Simulation summary

Calculations on Bi-site P in rhombohedral Bi2Se3 [R-3m, No. 166] with DD-RSH-CAM yield a nearest-neighbour P–Se distance, charge state 0 of 2.33 Å and a P displacement from the ideal lattice site, charge state 0 of 0.25 Å.

Calculations on a pair made of a Zn-on-Ga antisite and Zn-site Li in InGaZnO4 [P2/m, No. 10] (Ga and Zn ordered in rows, charge -1, spin 1/2, about C1 symmetry, nucleus: O with 2 Ga at 1.85 to 1.90 Å and 1 Zn at 1.99 Å, 2.83 Å from the atom with the most spin) with r²SCAN on HSE06 geometries (remark: in a test radical the isotropic part was over 25% off the all-electron value) yield a ¹⁷O isotropic hyperfine coupling constant of -5.59 MHz and a uniaxial hyperfine constant b of the oxygen-17 nucleus (A∥ = a + 2b) of -6.70 MHz.

With ωB97M-V/SMD//B3LYP-D4, we obtain for F⁻-induced rupture of the Si–Si bond in the model SiGe cluster Si(OH)3-Si(GeH3)3 in water (explicit solvation by 3 further H2O, 1 mol dm⁻³ etchant, by an associative mechanism) (remark: this method missed its lab check; the change with temperature is unreliable) a Gibbs free energy barrier at 80 °C (largest rise from the reactants or any preceding minimum) of 53.1 kJ/mol and a log10 of the reaction rate per bond in 1/s from the Eyring equation at 80 °C with 1 M etchant of 5.0.

Calculations on RhAl [Pm-3m, No. 221] (under (110)[1-11] shear, all other stress components relaxed) with r²SCAN yield a lowest Christoffel eigenvalue ρv² over all propagation directions at 24.5% shear strain of 18.3 GPa.